DFT results

underdense amorphous InGaZnO₄ of density 4.75 g/cm³, In atom (bonded to 5 O; 3.77 Å from the defect) at interstitial H (charge -1; as H on metal; nearest metals Zn at 1.6 Å, Zn at 1.7 Å, Ga at 3.7 Å, In at 3.8 Å and Zn at 3.9 Å) / HSE06 on r2SCAN geometries (remark: such values missed their lab check, which had only other elements; a learned potential made the glass; usually not the lowest form at this charge; includes a lasting rearrangement of the glass; the sign means little, as η is near 1) / ¹¹⁵In NQCC (C_Q): -277 MHz